DFT results

## In7GaP4As4 in No. 25, neutral missing In atom (site 2 of 4), 32-atom cell, μi = μi(pure element)
HSE06 results
remark: doubtful: it includes the strain energy of another functional's geometry
formation energy: 4.9 eV

## Ta6WC7 in No. 2, neutral H at an interstitial site, 42-atom cell, μi = μi(pure element)
GGA-PBEsol results
remark: doubtful: it relaxed to a cell whose proportions differ from the given one's by over 8%
formation energy: 1.9 eV